isolated Cl adatom on the bare InP(110) surface
functional: r2SCAN+rVV10
remark: this method missed its lab check on barriers
adatom migration barrier for hopping in the most favorable direction: 0.350 eV

single S adatom on the Ta(100) surface
functional: r2SCAN+rVV10
remark: this method missed its lab check on barriers
adatom migration barrier for hopping in the most favorable direction: 1.472 eV